DFT results

Q: What does DFT-PBEsol give for a Sb dopant on a vanadium site in TiAl3-type VPt3 (1/8 substitution)?
A: The ΔE_sub is 1.50 eV.

Q: What does HSEsol give for ZrFeGa5 (P4/mmm, tetragonal)?
A: The density of states within about 0.4 eV of the Fermi energy is 0.284 states/eV per atom.

Q: What does HSE12 give for quartz-type germanium dioxide?
A: The calculated largest energy gap near the Fermi level is 6.200 eV and the calculated HOMO-LUMO energy gap ΔE_HL is 6.200 eV.
Experimentally, it has a band gap of 6.6 eV (hexagonal, quartz type).

Task: estimate the HSE12s result for the (010) surface of Cu2HgGeSSe3 (Cm) (4.0 Å film).
Answer: VBM depth below vacuum 6.41 eV

Task: estimate the DFT-HSE06 result for a nanosheet of TiCo2Se3 (P2_1/m, monoclinic) (number of layers: 1).
Answer: largest local magnetic moment (spin contribution) 2.131 Bohr magnetons

Q: What does DFT-r2SCAN give for TiAl8 (100) (I4/mmm, tetragonal) (d_slab = 8.6 Å)?
A: The E_vac − E_F is 4.20 eV.

Task: estimate the M06-SX result for MgPtSn (P-62m).
Answer: density of states within about 0.4 eV of the Fermi energy 0.261 states/eV per atom

Q: What does SOGGA give for AgInGeO4 (100) (I-4, tetragonal) (d_slab = 5.4 Å)?
A: The calculated smallest valence-to-conduction band gap at the same k-point is 0.976 eV.

Task: estimate the DFT-r2SCAN result for a neutral F monovacancy (5-fold site) in Rb3NaBe2F8 (P-3m1, trigonal) (28-atom host supercell).
Answer: average outward displacement of the defect's nearest neighbors 0.085 angstrom and largest host-atom relaxation distance 0.394 angstrom

Q: What does DFT-r2SCAN give for the (110) surface of CsFe2Se3 (Cmcm) (22.1 Å film)?
A: The density of states within about 0.2 eV of the Fermi energy is 0.442 states/eV per atom, the spin polarization near the Fermi level is 89.15 % and the largest local magnetic moment (spin contribution) is 2.338 Bohr magnetons.

Task: estimate the DFT-PBEsol result for the (001) surface of TaPt2 (I4/mmm) (8.4 Å film).
Answer: surface energy per unit area 2.57 J/m^2

Task: estimate the DFT-PBEsol result for a neutral Ag-on-Ni antisite (next to 6 Te) in Ni2AgTe3 (P-3m1) (36-atom cell).
Answer: density of states within about 0.4 eV of the Fermi energy 0.387 states/eV per atom

Task: estimate the DFT-r2SCAN result for IrRhNiAl3 (P3m1).
Answer: unit-cell parameter a 4.178 angstrom and lattice parameter c 5.129 angstrom

Q: What does DFT-HSE06 give for Sc6BiSe3 (010) (P2_1/m, monoclinic) (d_slab = 7.7 Å) (remark: doubtful: it includes the strain energy of another functional's geometry)?
A: The surface energy per unit area is 0.99 J/m^2.

Q: What does Stillinger-Weber (force field) give for Cd8SeSTe6 (Pm, monoclinic)?
A: The bulk modulus B_0 is 46 GPa.

Task: estimate the DFT-PBEsol result for ScPt2Zn2Ga2 (R-3m, rhombohedral) (remark: without LO-TO splitting).
Answer: ω_max(Γ) 286 cm^-1